- InGaZnO$_{4}$ in a low-density amorphous state at 4.75 g/cm³, In atom (neighbours O at 1.97, 2.03, 2.08 and 2.22 Å; nearest metal Zn at 2.90 Å; 2.39 Å from the defect) at an O vacancy holding two H (charge +1; as two H on metals; the missing O was bonded to 2 In and 1 Ga; nearest metals Ga at 1.7 Å, In at 2.0 Å, In at 2.4 Å, Ga at 3.3 Å and Zn at 3.9 Å): DFT-r2SCAN (remark: a learned potential made the glass; the structure isn't a minimum in HSE06; this form is never the stable one in HSE06) integrated s spin density within the atom's PAW sphere -0.002 electrons, n$_{p}$↑ − n$_{p}$↓ within the atomic PAW sphere -0.003 electrons, spin-up minus spin-down d occupation in the atom's PAW sphere 0.000 electrons
- symmetric [1$\bar{2}$10] tilt GB on the (20$\bar{2}$3) plane in hcp Ru: DFT-PBEsol (remark: not checked against measurements) work of separation into two free surfaces 5.22 J/m²